Computed values

At the PET-OMat-S (machine-learned potential) level, orthorhombic SrMgAgAl2 (Imm2) shows a bulk modulus of 46 GPa. According to GGA-PBEsol, tetragonal CaRh2Al2 (P4/mbm) has a bulk modulus of 134 GPa. At the MACE-MPA-0 (machine-learned potential) level, monoclinic CsAg3Te2 (C2/m) (remark: doubtful: it relaxed to a cell whose proportions differ from the given one's by over 8%) shows a bulk modulus of 12 GPa. According to PET-OMat-S (machine-learned potential), triclinic MgGaAlSe2Te2 (P1) has a bulk modulus of 29 GPa. At the HSE level, orthorhombic MnPd4Zn3 (Pmmm) shows a bulk modulus of 139 GPa. At the PET-MAD-S 1.6 (machine-learned potential) level, rhombohedral Ca4PdAu3Al4Ge4 (R3m) shows a bulk modulus of 67 GPa. According to PET-OMat-S (machine-learned potential), Ag4Zn4AlGa3Te12 (P1) has a bulk modulus of 41 GPa. According to r²SCAN, orthorhombic La3YPtCu3 (Pmm2) has a bulk modulus of 59 GPa. At the GGA-PBEsol level, hexagonal Ba3Sb2P (P-62m) shows a bulk modulus of 34 GPa. At the GGA-PBEsol level, monoclinic Pb2HgS3 (C2/m) shows a bulk modulus of 48 GPa. At the GGA-PBEsol level, tetragonal Ti5Mn4Fe (P4/mmm) shows a bulk modulus of 168 GPa. According to HSE, Sr4PoS3 (Pm-3m) has a bulk modulus of 43 GPa. At the MACE-MPA-0 (machine-learned potential) level, tetragonal ZrFe4Si2 (P42/mnm) shows a bulk modulus of 165 GPa. At the MACE-MPA-0 (machine-learned potential) level, tetragonal Hf2NbGe (P4/mmm) shows a bulk modulus of 148 GPa. According to MACE-MPA-0+D3(BJ) (machine-learned potential), CdPb3Ta4O14 (R-3m) has a bulk modulus of 174 GPa. At the GGA-PBEsol level, orthorhombic Ir4Co6NiPtAl4 (Fmmm) shows a bulk modulus of 221 GPa. At the r²SCAN level, monoclinic ZnGa4Al5 (P2/m) shows a bulk modulus of 77 GPa. According to r²SCAN, Cs4TeHI (I4mm) has a bulk modulus of 11 GPa. According to MACE-MPA-0 (machine-learned potential), orthorhombic LaYLu2O6 (Pmn21) has a bulk modulus of 145 GPa. According to r²SCAN, monoclinic V2RuIrRh8 (C2/m) has a bulk modulus of 284 GPa. At the PET-OMat-S (machine-learned potential) level, tetragonal HfTi2Zn3 (P4/mmm) shows a bulk modulus of 112 GPa. According to r²SCAN, NaCl-type neptunium monoantimonide (remark: doubtful) has a bulk modulus of 86 GPa. At the GGA-PBEsol level, trigonal AgZnGa (P3m1) shows a bulk modulus of 90 GPa. At the r²SCAN level, hexagonal Mn4AlSnC2 (P-6m2) (remark: not the ground state; doubtful) shows a bulk modulus of 104 GPa.